Simulation summary

[Cd(C2H2N3)(H2O)5]+ in water, octahedral, singlet, ligand bound by 1 ring N; ligand, in any protonation state: 1,2,4-triazole by B3LYP-D4/C-PCM with no outer waters -> bond length from Cd to the ligand's ring N 2.225 Å, shortest bond length from Cd to water 2.342 Å, longest bond length from Cd to water 2.434 Å
aqueous [Cd(C6H4N3)(H2O)5]⁺, octahedral, singlet, ligand bound by 1 ring N; ligand, in any protonation state: benzotriazole by B3LYP-D4/C-PCM with no outer waters -> bond length from Cd to the ligand's ring N 2.228 Å, shortest bond length from Cd to water 2.344 Å, longest bond length from Cd to water 2.430 Å